* trigonal CsGeBiI<sub>6</sub> [#163]: MACE-MPA-0 (machine-learned potential) Voigt–Reuss–Hill shear modulus 3.08 GPa, polycrystalline Young's modulus (Hill) 8.28 GPa, highest phonon frequency at q = 0 for the cell used in the calculation 169.4 cm⁻¹, ΔE relative to the P312 configuration -0.024 meV per atom, isotropic Poisson ratio (VRH) 0.344, longitudinal sound speed in the polycrystalline material 1.783 km/s
* rhombohedral Fe<sub>3</sub>N<sub>8</sub> [#166], parallel spin configuration: PBEsol maximum atom-resolved spin moment 1.038 Bohr magnetons, DOS near E<sub>F</sub> (about ±0.4 eV) 0.691 states/eV per atom, spin polarisation near the Fermi level -72.23 %
* SrMnP [P4/nmm]: HSE06 calculated band gap 0.0 eV
* Mg2AlVO6 [R3]: r2SCAN formation energy from the elements -2.9 eV per atom
* PdPt4 [C2/m]: r2SCAN theoretical density 19.33 g/cm3, mean nearest-neighbor separation 2.762 angstrom, a-axis lattice constant 9.236 angstrom, unit-cell edge length b 2.781 angstrom, c-axis lattice parameter 6.811 angstrom, conventional-cell β 119.4 deg
* triclinic BaSrH<sub>2</sub>Br<sub>4</sub> [#1], P1 ordered phase, 67% dissimilar pairs: PET-OMat-S (machine-learned potential) Voigt–Reuss–Hill shear modulus 7.41 GPa, polycrystalline Young's modulus (Hill) 19.42 GPa, highest phonon frequency at q = 0 for the cell used in the calculation 4233 cm⁻¹, ΔE relative to the Pm configuration 0.921 meV per atom, isotropic Poisson ratio (VRH) 0.311, longitudinal sound speed in the polycrystalline material 2.651 km/s
* tetragonal HfSiSe [#129]: r2SCAN (remark: doubtful: it relaxed to a cell whose proportions differ from the given one's by over 8%) Voigt–Reuss–Hill shear modulus 46.41 GPa, polycrystalline Young's modulus (Hill) 107.4 GPa, elastic stiffness c11 238.6 GPa, elastic stiffness c12 59.26 GPa, elastic stiffness c13 32.17 GPa, elastic stiffness c33 22.40 GPa
* cubic Fr<sub>2</sub>KScCl<sub>6</sub> [#225]: PET-MAD-S 1.6 (machine-learned potential) Voigt–Reuss–Hill shear modulus 9.55 GPa, polycrystalline Young's modulus (Hill) 24.66 GPa, elastic stiffness c11 45.01 GPa, elastic stiffness c12 6.94 GPa, elastic stiffness c44 5.79 GPa, isotropic Poisson ratio (VRH) 0.291